Simulation summary

| Crystal | Functional | Energy difference ΔE with respect to the starting configuration [eV] |
|---|---|---|
| Si: the Si(001) surface with 1 N, 3 P and 2 H added, and 3 Si removed, structure 87fc09 | r2SCAN | -0.43 |